Computed values

HISS predicts that the point defect Sb$_\text{Si}$ in β-trisilicon tetranitride (net spin 0 μB at charge +1 and 1 μB at charge 0) (remark: one charge is never the lowest (negative U); such barriers missed their lab check, and real ones can be far lower) has a height of the crossing point above the initial-state minimum in the configuration coordinate diagram, hole capture at q = 0 of 1.71 eV and a Marcus-theory energy barrier to hole capture, initial charge 0 of 1.30 eV.

r²SCAN predicts that Bi on Hf's site in monoclinic HfO2 (space group P21/c) (net spin 0 μB at charge +1 and 1 μB at charge 0) (remark: one charge is never the lowest (negative U); such barriers missed their lab check, and real ones can be far lower) has a classical electron capture barrier at charge +1 from the configuration coordinate diagram of 1.13 eV and an electron capture barrier from Marcus theory (initial charge state +1) of 1.31 eV.

HSE06 predicts that Ir on Ga's site in InGaZnO4 (space group P2/m) (with its cations ordered, net spin 1 μB at charge +3 and 0 μB at charge +2) (remark: such barriers missed their lab check, and real ones can be far lower) has a classical electron capture barrier at charge +3 from the configuration coordinate diagram of 1.20 eV, an electron capture barrier from Marcus theory (initial charge state +3) of 1.48 eV, a height of the crossing point above the initial-state minimum in the configuration coordinate diagram, hole capture at q = +2 of 0.16 eV and a Marcus-theory energy barrier to hole capture, initial charge +2 of 0.16 eV.

r²SCAN gives Os on Si's site in alpha-quartz SiO2 (space group P3221) (net spin 2 μB at charge -2 and 3 μB at charge -3) (remark: a lower electronic state was found; an unsure charge correction; such barriers missed their lab check, and real ones can be far lower) a classical electron capture barrier at charge -2 from the configuration coordinate diagram of 0.27 eV and an electron capture barrier from Marcus theory (initial charge state -2) of 0.25 eV.

r²SCAN predicts that interstitial N in wurtzite ZnO (space group P63mc) (net spin 0 μB at charge +3 and 1 μB at charge +2) (remark: the same atoms are lower as another defect; a lower electronic state was found; one charge is never the lowest (negative U); one charge would lose its carrier to a band; from an extrapolated curve; such barriers missed their lab check, and real ones can be far lower) has a classical electron capture barrier at charge +3 from the configuration coordinate diagram of 0.01 eV, an electron capture barrier from Marcus theory (initial charge state +3) of 0.02 eV and a Marcus-theory energy barrier to hole capture, initial charge +2 of 0.38 eV.

HSE06 gives Ga on Si's site next to interstitial C in diamond cubic Si (space group Fd-3m) (net spin 1 μB at charge 0 and 0 μB at charge -1, in a metastable form at charge -1) (remark: such barriers missed their lab check, and real ones can be far lower) a classical electron capture barrier at charge 0 from the configuration coordinate diagram of 0.00 eV and an electron capture barrier from Marcus theory (initial charge state 0) of 0.00 eV.

HISS gives interstitial Co in alpha-Al2O3 (space group R-3c) (net spin 0 μB at charge +3 and 1 μB at charge +2, in a metastable form at charge +2) (remark: such barriers missed their lab check, and real ones can be far lower) a height of the crossing point above the initial-state minimum in the configuration coordinate diagram, hole capture at q = +2 of 0.16 eV and a Marcus-theory energy barrier to hole capture, initial charge +2 of 0.13 eV.

DD-r²SCAN predicts that the point defect B$_\text{i}$ in 4H-carborundum (net spin 0 μB at charge +3 and 1 μB at charge +2, in a metastable form at charge +2) (remark: one vibration describes it poorly; from an extrapolated curve; such barriers missed their lab check, and real ones can be far lower) has a classical electron capture barrier at charge +3 from the configuration coordinate diagram of 0.09 eV, an electron capture barrier from Marcus theory (initial charge state +3) of 0.11 eV and a Marcus-theory energy barrier to hole capture, initial charge +2 of 0.01 eV.

HISS gives the point defect Cr$_\text{In}$ in bixbyite indium sesquioxide (on the In site with 6 O neighbours at a mean 2.19 Å, net spin 2 μB at charge +1 and 3 μB at charge 0, in a metastable form at charge 0) (remark: the host also self-traps holes; such barriers missed their lab check, and real ones can be far lower) a height of the crossing point above the initial-state minimum in the configuration coordinate diagram, hole capture at q = 0 of 0.05 eV and a Marcus-theory energy barrier to hole capture, initial charge 0 of 0.03 eV.

r²SCAN predicts that the point defect Va$_\text{Ga}$ in beta-gallia (on the Ga site with 4 O neighbours at a mean 1.84 Å, net spin 2 μB at charge -1 and 1 μB at charge -2, in a metastable form at charge -1) (remark: one charge is never the lowest (negative U); the host also self-traps holes; from an extrapolated curve; such barriers missed their lab check, and real ones can be far lower) has a height of the crossing point above the initial-state minimum in the configuration coordinate diagram, hole capture at q = -2 of 0.02 eV and a Marcus-theory energy barrier to hole capture, initial charge -2 of 0.00 eV.

DD-r²SCAN gives Mo on Ga's site in wurtzite GaN (space group P63mc) (net spin 1 μB at charge +2 and 2 μB at charge +1) (remark: from an extrapolated curve; such barriers missed their lab check, and real ones can be far lower) a height of the crossing point above the initial-state minimum in the configuration coordinate diagram, hole capture at q = +1 of 0.22 eV.

HSE06 gives the point defect Mg$_\text{Hf}$ in monoclinic hafnium zirconate (space group #7) (net spin 1 μB at charge -1 and 0 μB at charge -2) (remark: one charge is never the lowest (negative U); such barriers missed their lab check, and real ones can be far lower) a classical electron capture barrier at charge -1 from the configuration coordinate diagram of 1.92 eV.

HISS predicts that the point defect H$_\text{i}$ in wurtzite aluminium nitride (net spin 0 μB at charge +1 and 1 μB at charge 0, in a metastable form at charge +1) (remark: one charge is never the lowest (negative U); one vibration describes it poorly; from an extrapolated curve; such barriers missed their lab check, and real ones can be far lower) has a classical electron capture barrier at charge +1 from the configuration coordinate diagram of 0.08 eV and an electron capture barrier from Marcus theory (initial charge state +1) of 0.12 eV.

DD-r²SCAN gives the point defect F$_\text{i}$ in baddeleyite (zirconium oxide) (net spin 1 μB at charge 0 and 0 μB at charge -1, in a metastable form at charge -1) (remark: such barriers missed their lab check, and real ones can be far lower) a classical electron capture barrier at charge 0 from the configuration coordinate diagram of 0.52 eV and an electron capture barrier from Marcus theory (initial charge state 0) of 0.67 eV.

HSE06 predicts that Bi$_\text{Ge}$-Va$_\text{Ge}$ in diamond-cubic germanium (space group #227) (net spin 1 μB at charge 0 and 2 μB at charge -1) (remark: the spin is unsure; depends on the cell's size; from an extrapolated curve; such barriers missed their lab check, and real ones can be far lower) has a classical electron capture barrier at charge 0 from the configuration coordinate diagram of 2.08 eV.